Simulation summary

Within PBEsol, ZnSiO3 (space group C2/m, no. 12) is found to have an average distance from Zn to its 6 nearest neighbors of 2.171 Å.